At the PBEsol on HSE06 geometries level, Si on Ga's site next to a vacancy of Ga in wurtzite GaN (P63mc) (charge +1, spin 3/2, about C1 symmetry, nucleus: Ga with 4 N at 1.92 to 1.98 Å, 5.16 Å from the atom with the most spin) (remark: a state with opposed spins is lower; the ground state is unsure) shows a ⁶⁹Ga quadrupole coupling constant of -12.5 MHz and an atomic spin population (Voronoi partitioning) of -0.002 electrons.